thermal (plasma-free) ALD of Ir on Ir(211), Ir(CH2CHCH2)(CO)3 + NH3 chemistry, doses: 10 Pa for 2 s then 100 Pa for 10 s, with 5 s purges / a mean-field microkinetic model on r2SCAN+rVV10//rev-vdW-DF2 (worse than guessing on published processes) (remark: this model missed its lab check; every site acts as a step edge in the model; the precursor already loosens a ligand as it lands; the model has no sink for the precursor's carbon, so any that stays limits growth; self-limited growth, with solid C favoured; growth that counts as self-limited may still rise with the dose) / net Ir GPC at 100 °C 8.2 atoms/nm² / net Ir GPC at 200 °C 1.7 atoms/nm²